Simulation summary

Compound, Symmetry, System, Theory, Remark, Surface energy [J m⁻²], experiment
orthorhombic GaAl₂PAs₂, Imm2, "(010) surface, 6.0 Å film", PET-OMat-S (machine-learned potential), -, 0.77, -
Li2FCl, P3m1, "(11-20) surface, 10.7 Å film", optB88-vdW, -, 0.15, -
orthorhombic ordered TaAs₀.₅P₀.₅, Imm2, "(010) surface, 5.1 Å film", PET-MAD-S 1.6 (machine-learned potential), -, 2.76, -
D03 Fe₃Ga, -, "(110) surface, 6.0 Å film", PBEsol, -, 2.25, -
CeNi2GaAs, I4mm, "(100) surface, 8.1 Å film", PBEsol, -, 1.48, -
NbMo2, P-3m1, "(0001) surface, 14.0 Å film", PBE, -, 3.09, -
monoclinic FeNiSi₂, P2₁, "(100) surface, 8.9 Å film", PET-OMat-S (machine-learned potential), -, 1.58, -
tetragonal Hf₄N₃, I4/mmm, "(100) surface, 4.5 Å film", PET-OMat-S (machine-learned potential), -, 1.56, -
orthorhombic ordered Ga₀.₈Al₀.₂P, Imm2, "(100) surface, 3.9 Å film", PBEsol, doubtful: it includes the strain energy of another functional's geometry, 0.74, -
CaFe2P2, I4/mmm, "(101) surface, 7.1 Å film", MACE-MPA-0 (machine-learned potential), -, 1.62, -
ε-tantalum mononitride, P6̄2m, "(101̄0) surface, 15.1 Å film", MACE-MPA-0 (machine-learned potential), -, 2.67, -
rhombohedral Hf₂Ti₂C₃N, R3̄m, "(112̄0) surface, 6.3 Å film", LDA, doubtful: it includes the strain energy of another functional's geometry, 3.71, -
monoclinic rhodium silicide (RhSi), P2₁/c, "(010) surface, 9.2 Å film", RPBE, doubtful: it includes the strain energy of another functional's geometry, 1.62, -
rhombohedral K₄ZnAs₂, R3̄m, "(112̄0) surface, 8.5 Å film", PBEsol, -, 0.32, -
orthorhombic HfSi₂C₃, Cmc2₁, "(110) surface, 14.9 Å film", PBEsol, -, 2.25, -
orthorhombic ordered NbAs₀.₅P₀.₅, Imm2, "(010) surface, 5.1 Å film", PBE, doubtful: it includes the strain energy of another functional's geometry, 2.49, -
monoclinic silicon dioxide (SiO₂), P2₁, "(100) surface, 13.1 Å film", PBEsol, doubtful: it includes the strain energy of another functional's geometry, 1.83, "SiO2 (amorphous): mean surface energy = 0.26 J/m² (296 K, total surface energy (enthalpy), heat of solution)"
corundum-type In2O3, R-3c, "(0001) surface, 4.8 Å film", r²SCAN+D4, -, 1.53, -
orthorhombic Mn₂FeSn, Ama2, "(100) surface, 4.2 Å film", SevenNet-l3i5 (machine-learned potential), -, 1.01, -
monoclinic ordered Si₁.₅Ge₀.₅C, C2, "(100) surface, 15.2 Å film", PET-OMat-S (machine-learned potential), -, 0.96, -
hexagonal tungsten mononitride (WN), P6₃mc, "(101̄0) surface, 5.0 Å film", PBEsol, -, 1.40, -
trigonal Hg₃Zn₂CdS₃Se₃, P31m, "(101̄0) surface, 6.2 Å film", Stillinger-Weber (force field), -, 0.78, -
TaNb3V2C6, C2/m, "(100) surface, 4.6 Å film", r2SCAN, doubtful: it includes the strain energy of another functional's geometry, 3.25, -
Zr2TaC2N, I4/mmm, "(001) surface, 6.8 Å film", PET-MAD-S 1.6 (machine-learned potential), -, 1.88, -